DFT results

Bi2Se3 (space group C2/m)
functional: derived from perturbation theory for the dielectric response (r²SCAN)
maximum refractive index n over all polarization directions: 4.28
average transverse effective charge of bismuth: 6.24 e